DFT results

GeOs (P2₁3) by PET-OMAD-S+D3(BJ) (machine-learned potential) (remark: without LO-TO splitting) => highest zone-center phonon frequency 311 cm-1
ordered Al₀.₅Ga₀.₅Sb₀.₂₅As₀.₇₅ (Pm) by PET-OMAD-S (machine-learned potential) (remark: without LO-TO splitting) => highest zone-center phonon frequency 354 cm-1
AlAuB₇Fe₃ (Pm) by PET-OMat-S (machine-learned potential) (remark: without LO-TO splitting) => highest zone-center phonon frequency 829 cm-1
Ni3ZnO4 (Pm-3n) by PBE (remark: without LO-TO splitting) => highest zone-center phonon frequency 603 cm-1